{"compound": "orthorhombic La₃RhAg₂", "space_group": "Cmmm, #65", "method": "DFT-r2SCAN", "minimum lanthanum–rhodium bond distance d_min [Å]": 2.90, "minimum lanthanum–silver bond distance d_min [Å]": 3.18}